Computed values

Crystal; Case; Functional; Remark; Reaction energy after desorption of the gaseous product, relative to the separated reactants [eV]; Reaction energy excluding product desorption (separated reactants to adsorbed products) [eV]; Desorption energy E_des (gaseous product) [eV]
Si(110) surface with H termination; reaction SiH3(g) + H* → SiH4(g) (abstraction by a radical) at a surface Si atom, 1.25 nm² surface cell; HSE06-D3(BJ)//r2SCAN+rVV10 with a CCSD(T) cluster correction; not checked against measurements; -0.55; -0.74; 0.19